DFT results

r²SCAN gives a neutral Sr monovacancy in SrCo2Ge2 (I4/mmm, no. 139) (Sr-rich regime) a formation energy of 3.69 eV.

r²SCAN predicts that a neutral O vacancy in La2Ag2O5 (C2/m) (site 4i at 0.41 0 0.62, O-rich) has a formation energy of 0.99 eV.

r²SCAN gives a neutral O monovacancy in Ba4In6O13 (Iba2, no. 45) (O-rich growth conditions, 8c site at fractional coordinates (0.13, 0.13, 0.5)) a formation energy of 3.16 eV.

r²SCAN gives a neutral Ir monovacancy in MnP-type iridium monosilicide (Ir-rich regime) a formation energy of 1.77 eV.

r²SCAN gives a neutral Cu vacancy in epsilon-Cu3Sn (Pmmn) (site 4e at 0.25 0.5 0.66, Cu-rich) a formation energy of 0.30 eV.

r2SCAN+rVV10 predicts that a neutral Bi vacancy in La3MgBi5 (P63/mcm) (site 4d at 1/3 2/3 0, Bi-rich) has a formation energy of 0.91 eV.

r²SCAN gives a neutral Si monovacancy in zinc orthosilicate phase III (Si-rich regime) a formation energy of 13.59 eV.

r²SCAN gives a neutral Ag monovacancy in Hf2Ag (I4/mmm, no. 139) (Ag-rich regime) a formation energy of 1.57 eV.

r²SCAN gives a neutral Gd vacancy in Sr2GdO4 (Pbam) (Gd-rich) a formation energy of 12.37 eV.

r²SCAN gives a neutral Ni monovacancy in LaNi2B2C (lanthanum nickel borocarbide) (I4/mmm, no. 139) (Ni-rich regime) a formation energy of 1.44 eV.

r2SCAN+U gives a neutral O monovacancy in V3O7 (trivanadium heptaoxide) (C2/c, no. 15) (at (0.1, 0.24, 0.59), Wyckoff 8f, μ_O at the O-rich limit) a formation energy of 2.22 eV.

r²SCAN gives a neutral Ca monovacancy in Ca4IrO6 (R-3c, no. 167) (Wyckoff position 6a at (0, 0, 0.25), Ca-rich limit) a formation energy of 5.22 eV.

r²SCAN predicts that a neutral Sn vacancy in Ti3SnC (Cmcm) (Sn-rich) has a formation energy of 3.16 eV.

r2SCAN+rVV10 predicts that a neutral Zn monovacancy in Zn(N3)2 (zinc diazide) (P21/c, no. 14) (Zn-rich regime) has a formation energy of -0.79 eV.

r2SCAN+U gives a neutral O vacancy in V2SiO5 (Fddd) (site 32h at 0.0 0.0 0.3, O-rich) a formation energy of 6.02 eV.

r²SCAN gives a neutral Fe monovacancy in Mn2FeAl3 (P4/mmm, no. 123) (Fe-rich regime) a formation energy of 0.91 eV.

r²SCAN predicts that a neutral Mg vacancy in Mg3ZnO4 (Cm) (site 2a at 0.25 0 0.92, Mg-rich) has a formation energy of 9.20 eV.

r²SCAN predicts that a neutral Si vacancy in CaPtSi (P213) (Si-rich) has a formation energy of 1.99 eV.

r²SCAN gives a neutral Na monovacancy in Na2SrCd2 (I4/mmm, no. 139) (Na-rich regime) a formation energy of 0.42 eV.

r²SCAN gives a neutral Y monovacancy in Y2Fe17C3 (R-3m, no. 166) (Y-rich regime) a formation energy of 5.19 eV.

r2SCAN+rVV10 gives a neutral O vacancy in In(TeO3)Cl (P21/c) (site 4e at 0.18 0.55 0.75, O-rich) a formation energy of 3.28 eV.

r²SCAN predicts that a neutral Ni monovacancy in WNiP (P-62m, no. 189) (Ni-rich regime) has a formation energy of 0.62 eV.

r²SCAN gives a neutral B monovacancy in Co3B (tricobalt boride) (Pnma, no. 62) (B-rich regime) a formation energy of 1.02 eV.

r²SCAN gives a neutral Mn vacancy in Sc3Mn2Ga9 (Immm) (Mn-rich) a formation energy of 0.74 eV.

r²SCAN gives a neutral Ca monovacancy in monocalcium silicate-walstromite (Wyckoff position 2i (0.41, 0.77, 0.35), Ca-rich limit) a formation energy of 10.72 eV.

r²SCAN gives a neutral Fe vacancy in D019 Fe3Sn (P63/mmc) (Fe-rich) a formation energy of 0.83 eV.

r²SCAN gives a neutral Mo monovacancy in Mo3Se4 (R-3, no. 148) (Mo-rich regime) a formation energy of 2.24 eV.

r²SCAN predicts that a neutral O monovacancy in CaNb2O4 (Pbcm, no. 57) (Wyckoff 4d, x = 0.49, y = 0.64, z = 0.25, oxygen-rich growth conditions) has a formation energy of 5.96 eV.

r²SCAN predicts that a neutral Ga vacancy in YCoGa (Pnma) (Ga-rich) (remark: ends as Co on Ga's site beside a vacancy of Co) has a formation energy of 2.77 eV.

r²SCAN gives a neutral La vacancy in La3Ni3Zn (Cmcm) (site 8f at 0 0.29 0.1, La-rich) a formation energy of 1.75 eV.

r²SCAN predicts that a neutral O monovacancy in Hf3SiO8 (I-42m, no. 121) (Wyckoff position 8i (0.2, 0.2, 0.42), O-rich limit) has a formation energy of 6.33 eV.

r²SCAN predicts that a neutral Ca monovacancy in Ba3CaIr2O9 (C2/c, no. 15) (Ca-rich regime) has a formation energy of 6.97 eV.